Computed values

Formula  Case  Functional  Remark  Result
gaseous CrO2(NEtMe)2  name: bis(ethylmethylamido)dioxochromium  G0W0@ωB97X-D3(BJ)//ωB97X-D3(BJ)  not checked against measurements  binding energy of occupied level 13 (counted from the highest, with levels of like energy grouped) 13.9 eV; binding energy of occupied level 14 (counted from the highest, with levels of like energy grouped) 14.2 eV; binding energy of occupied level 15 (counted from the highest, with levels of like energy grouped) 15.2 eV; binding energy of occupied level 16 (counted from the highest, with levels of like energy grouped) 15.2 eV; binding energy of occupied level 17 (counted from the highest, with levels of like energy grouped) 16.0 eV; binding energy of occupied level 18 (counted from the highest, with levels of like energy grouped) 16.5 eV
gaseous Pt(CO)2(py)  name: dicarbonyl(pyridine)platinum  G0W0@ωB97X-D3(BJ)//ωB97X-D3(BJ)  not checked against measurements  binding energy of occupied level 13 (counted from the highest, with levels of like energy grouped) 15.1 eV; binding energy of occupied level 14 (counted from the highest, with levels of like energy grouped) 15.6 eV; binding energy of occupied level 15 (counted from the highest, with levels of like energy grouped) 16.0 eV; binding energy of occupied level 16 (counted from the highest, with levels of like energy grouped) 16.9 eV; binding energy of occupied level 17 (counted from the highest, with levels of like energy grouped) 17.0 eV; binding energy of occupied level 18 (counted from the highest, with levels of like energy grouped) 18.1 eV
gaseous RuF2(CO)4  name: tetracarbonyldifluororuthenium  G0W0@ωB97X-D3(BJ)//ωB97X-D3(BJ)  not checked against measurements  binding energy of occupied level 13 (counted from the highest, with levels of like energy grouped) 20.7 eV; binding energy of occupied level 14 (counted from the highest, with levels of like energy grouped) 33.0 eV; binding energy of occupied level 15 (counted from the highest, with levels of like energy grouped) 36.4 eV
gaseous Si(allyl)Cl3  name: (allyl)trichlorosilane  G0W0@ωB97X-D3(BJ)//ωB97X-D3(BJ)  -  binding energy of occupied level 13 (counted from the highest, with levels of like energy grouped) 19.2 eV
gaseous MoCl4(NCMe)2  name: bis(acetonitrile)tetrachloromolybdenum  G0W0@ωB97X-D3(BJ)//ωB97X-D3(BJ)  not checked against measurements  binding energy of occupied level 13 (counted from the highest, with levels of like energy grouped) 14.1 eV; binding energy of occupied level 14 (counted from the highest, with levels of like energy grouped) 15.7 eV; binding energy of occupied level 15 (counted from the highest, with levels of like energy grouped) 16.9 eV; binding energy of occupied level 16 (counted from the highest, with levels of like energy grouped) 17.0 eV; binding energy of occupied level 17 (counted from the highest, with levels of like energy grouped) 18.4 eV; binding energy of occupied level 18 (counted from the highest, with levels of like energy grouped) 18.6 eV
gaseous FeI3  name: iron triiodide  G0W0@ωB97X-D3(BJ)//ωB97X-D3(BJ)  not checked against measurements  binding energy of occupied level 13 (counted from the highest, with levels of like energy grouped) 15.2 eV; binding energy of occupied level 14 (counted from the highest, with levels of like energy grouped) 15.6 eV; binding energy of occupied level 15 (counted from the highest, with levels of like energy grouped) 20.9 eV; binding energy of occupied level 16 (counted from the highest, with levels of like energy grouped) 21.3 eV; binding energy of occupied level 17 (counted from the highest, with levels of like energy grouped) 21.4 eV; binding energy of occupied level 18 (counted from the highest, with levels of like energy grouped) 21.6 eV
gaseous TaCl3(NMe2)  name: trichloro(dimethylamido)tantalum  G0W0@ωB97X-D3(BJ)//ωB97X-D3(BJ)  not checked against measurements  binding energy of occupied level 13 (counted from the highest, with levels of like energy grouped) 14.1 eV; binding energy of occupied level 14 (counted from the highest, with levels of like energy grouped) 14.7 eV; binding energy of occupied level 15 (counted from the highest, with levels of like energy grouped) 16.1 eV; binding energy of occupied level 16 (counted from the highest, with levels of like energy grouped) 16.3 eV; binding energy of occupied level 17 (counted from the highest, with levels of like energy grouped) 16.7 eV; binding energy of occupied level 18 (counted from the highest, with levels of like energy grouped) 20.8 eV
gaseous Ti(OEt)4  name: tetraethoxotitanium  G0W0@ωB97X-D3(BJ)//ωB97X-D3(BJ)  not checked against measurements  binding energy of occupied level 13 (counted from the highest, with levels of like energy grouped) 29.8 eV
gaseous Ru(NMe2)2  name: bis(dimethylamido)ruthenium  G0W0@ωB97X-D3(BJ)//ωB97X-D3(BJ)  not checked against measurements  binding energy of occupied level 13 (counted from the highest, with levels of like energy grouped) 13.6 eV; binding energy of occupied level 14 (counted from the highest, with levels of like energy grouped) 14.9 eV; binding energy of occupied level 15 (counted from the highest, with levels of like energy grouped) 15.2 eV; binding energy of occupied level 16 (counted from the highest, with levels of like energy grouped) 15.5 eV; binding energy of occupied level 17 (counted from the highest, with levels of like energy grouped) 19.7 eV; binding energy of occupied level 18 (counted from the highest, with levels of like energy grouped) 22.6 eV
gaseous W(CO)(N2)  name: carbonyl(dinitrogen)tungsten  G0W0@ωB97X-D3(BJ)//ωB97X-D3(BJ)  not checked against measurements; a ground state's spin is unsure  binding energy of occupied level 13 (counted from the highest, with levels of like energy grouped) 33.4 eV; binding energy of occupied level 14 (counted from the highest, with levels of like energy grouped) 34.8 eV
gaseous NO3  name: the neutral radical of the nitrato ligand  G0W0@ωB97X-D3(BJ)//ωB97X-D3(BJ)  not checked against measurements  binding energy of occupied level 13 (counted from the highest, with levels of like energy grouped) 35.1 eV
gaseous InH(OiPr)  name: hydrido(isopropoxo)indium  G0W0@ωB97X-D3(BJ)//ωB97X-D3(BJ)  not checked against measurements  binding energy of occupied level 13 (counted from the highest, with levels of like energy grouped) 18.9 eV; binding energy of occupied level 14 (counted from the highest, with levels of like energy grouped) 22.4 eV; binding energy of occupied level 15 (counted from the highest, with levels of like energy grouped) 23.8 eV; binding energy of occupied level 16 (counted from the highest, with levels of like energy grouped) 24.6 eV; binding energy of occupied level 17 (counted from the highest, with levels of like energy grouped) 24.7 eV; binding energy of occupied level 18 (counted from the highest, with levels of like energy grouped) 24.7 eV
gaseous SnEt3  name: triethyltin  G0W0@ωB97X-D3(BJ)//ωB97X-D3(BJ)  not checked against measurements  binding energy of occupied level 13 (counted from the highest, with levels of like energy grouped) 19.9 eV; binding energy of occupied level 14 (counted from the highest, with levels of like energy grouped) 20.2 eV; binding energy of occupied level 15 (counted from the highest, with levels of like energy grouped) 23.8 eV
gaseous SiF3(hfac)  name: trifluoro(hexafluoroacetylacetonato)silane  G0W0@ωB97X-D3(BJ)//ωB97X-D3(BJ)  -  binding energy of occupied level 13 (counted from the highest, with levels of like energy grouped) 18.1 eV; binding energy of occupied level 14 (counted from the highest, with levels of like energy grouped) 18.6 eV; binding energy of occupied level 15 (counted from the highest, with levels of like energy grouped) 18.6 eV; binding energy of occupied level 16 (counted from the highest, with levels of like energy grouped) 19.6 eV
gaseous MoCl(OMe)  name: chloro(methoxo)molybdenum  G0W0@ωB97X-D3(BJ)//ωB97X-D3(BJ)  not checked against measurements  binding energy of occupied level 13 (counted from the highest, with levels of like energy grouped) 15.8 eV; binding energy of occupied level 14 (counted from the highest, with levels of like energy grouped) 16.1 eV; binding energy of occupied level 15 (counted from the highest, with levels of like energy grouped) 22.3 eV; binding energy of occupied level 16 (counted from the highest, with levels of like energy grouped) 23.8 eV; binding energy of occupied level 17 (counted from the highest, with levels of like energy grouped) 30.5 eV
gaseous RuCpCl  name: chloro(cyclopentadienyl)ruthenium  G0W0@ωB97X-D3(BJ)//ωB97X-D3(BJ)  not checked against measurements  binding energy of occupied level 13 (counted from the highest, with levels of like energy grouped) 23.6 eV; binding energy of occupied level 14 (counted from the highest, with levels of like energy grouped) 27.9 eV